Benchmark for IrSi3 (P63/mmc)

Density: calculated: r²SCAN 7.66 g/cm³ | experiment: 8.45 g/cm³ (hexagonal, AsNa3 type)